{"formula": "tetragonal BaTiO₃", "sg": "P4mm, no. 99", "case": "In on the Ti site", "xc": "DD-RSH-CAM", "remark": "the perfect host is probably unstable at 0 K; this charge state isn't settled", "dNN(In–O) at q = 0 [Å]": 2.12, "off-center distance of the In dopant, charge state 0 [Å]": 0.09, "dNN(In–O) at q = -1 [Å]": 2.12, "off-center distance of the In dopant, charge state -1 [Å]": 0.10}
{"formula": "ferroelectric LiTaO₃", "case": "In on the Li site", "xc": "DD-RSH-CAM", "dNN(In–O) at q = +2 [Å]": 2.08, "off-center distance of the In dopant, charge state +2 [Å]": 0.03, "dNN(In–O) at q = 0 [Å]": 2.33, "off-center distance of the In dopant, charge state 0 [Å]": 0.43}
{"formula": "hafnium zirconium oxide (HfZrO₄)", "sg": "P1̄, no. 2", "case": "In on the Hf site, alloy with ordered site occupancies", "xc": "r²SCAN", "dNN(In–O) at q = +1 [Å]": 2.09, "off-center distance of the In dopant, charge state +1 [Å]": 0.21, "dNN(In–O) at q = 0 [Å]": 2.11, "off-center distance of the In dopant, charge state 0 [Å]": 0.11, "dNN(In–O) at q = -1 [Å]": 2.10, "off-center distance of the In dopant, charge state -1 [Å]": 0.05}
{"formula": "cuprite (Cu₂O)", "case": "In on the Cu site", "xc": "DD-RSH-CAM", "remark": "this charge state isn't settled", "dNN(In–O) at q = +1 [Å]": 2.19, "off-center distance of the In dopant, charge state +1 [Å]": 0.02, "dNN(In–O) at q = 0 [Å]": 2.26, "off-center distance of the In dopant, charge state 0 [Å]": 0.29}
{"formula": "MgAl₂O₄ spinel", "sg": "Fd3̄m, no. 227", "case": "In on the Mg site", "xc": "HSE06", "dNN(In–O) at q = +1 [Å]": 1.99, "off-center distance of the In dopant, charge state +1 [Å]": 0.00, "dNN(In–O) at q = 0 [Å]": 2.09, "off-center distance of the In dopant, charge state 0 [Å]": 0.00, "dNN(In–O) at q = -1 [Å]": 2.18, "off-center distance of the In dopant, charge state -1 [Å]": 0.01}
{"formula": "o-HfO₂", "sg": "Pca2₁, no. 29", "case": "In on the Hf site", "xc": "HSE06", "remark": "this charge state isn't settled", "dNN(In–O) at q = +1 [Å]": 2.03, "off-center distance of the In dopant, charge state +1 [Å]": 0.29, "dNN(In–O) at q = -1 [Å]": 2.08, "off-center distance of the In dopant, charge state -1 [Å]": 0.06, "dNN(In–O) at q = -3 [Å]": 2.14, "off-center distance of the In dopant, charge state -3 [Å]": 0.23}